First-principles data

According to rev-vdW-DF2//r2SCAN+rVV10, the reaction Hf* + 4 F* + HCl(g) → HfF3Cl(g) + HF(g) at the added Hf atom (originally bonded to 6 F) on HfF4(100) with one added HfF4 unit (1.52 nm² cell) (remark: r2SCAN+rVV10 missed its lab check on which materials etch) has an overall reaction energy per atom removed of 1.59 eV. At the ωB97M-V//r2SCAN+rVV10 level, the reaction Al* + 3 F* + 3 HBr(g) → Al vacancy + AlBr3(g) + 3 HF(g) at a top Al atom (originally bonded to 5 F) on 5-fold site of α-AlF3(01-12) (1.92 nm² cell) (remark: r2SCAN+rVV10 missed its lab check on which materials etch) shows an overall reaction energy per atom removed of 6.12 eV.